DFT results

a-InGaZnO₄ with 6.9 surface OH sites per nm², band of the Ga-O stretch of OH bonded to Ga (one mode per cell) at the reacting site after the step O-H* + Si(OEt)4 → O-Si(OEt)3* + EtOH, in-plane cell area of 1.2 nm² | r2SCAN+rVV10 (remark: not checked against measurements; one small patch, and a learned potential made the glass; the product may have lower forms) | IR intensity per cell with the field normal to the surface 15 km/mol